Computed values

Formula & System & Functional & Remark & Base-10 logarithm of the equilibrium fraction of formula units that are monomeric at 100 °C & Base-10 logarithm of the equilibrium fraction of formula units that are monomeric at 200 °C & Base-10 logarithm of the equilibrium fraction of formula units that are monomeric at 300 °C & Base-10 logarithm of the equilibrium fraction of formula units that are monomeric at 400 °C \\
\hline
gaseous ZrCl4 & 10 Pa in 100 Pa of N2 & ωB97M-V//PBE0-D3(BJ) & not checked against measurements & 0.0 & 0.0 & 0.0 & 0.0 \\
gaseous CuCl & 10 Pa in 100 Pa of N2 & ωB97M(2)//PBE0-D3(BJ) & not checked against measurements & -20.4 & -14.2 & -10.3 & -7.6 \\
gaseous NiCl2 & 10 Pa in 100 Pa of N2 & PBE0-D3(BJ) & not checked against measurements; a ground state's spin is unsure & -3.6 & -1.7 & -0.4 & 0.0 \\
gaseous WOF4 & 10 Pa in 100 Pa of N2 & PBE0-D3(BJ) & not checked against measurements & 0.0 & 0.0 & 0.0 & 0.0 \\
gaseous ZrF4 & 10 Pa in 100 Pa of N2 & r2SCAN-D4//PBE0-D3(BJ) & not checked against measurements & -1.0 & 0.0 & 0.0 & 0.0 \\
gaseous MoO2Cl2 & 10 Pa in 100 Pa of N2 & CCSD(T)//PBE0-D3(BJ) & not checked against measurements & 0.0 & 0.0 & 0.0 & 0.0 \\
gaseous WBr5 & 10 Pa in 100 Pa of N2 & ωB97M-V//PBE0-D3(BJ) & not checked against measurements; spin-orbit coupling is treated only roughly; a ground state's spin is unsure & 0.0 & 0.0 & 0.0 & 0.0 \\
gaseous WO2Cl2 & 10 Pa in 100 Pa of N2 & CCSD(T)//PBE0-D3(BJ) & not checked against measurements & 0.0 & 0.0 & 0.0 & 0.0 \\
gaseous MoF5 & 10 Pa in 100 Pa of N2 & ωB97M-V//PBE0-D3(BJ) & not checked against measurements; a ground state's spin is unsure; spin-contaminated & -2.3 & 0.0 & 0.0 & 0.0 \\
gaseous ScCl3 & 10 Pa in 100 Pa of N2 & ωB97M-V//PBE0-D3(BJ) & not checked against measurements & -7.5 & -4.6 & -2.6 & -1.3 \\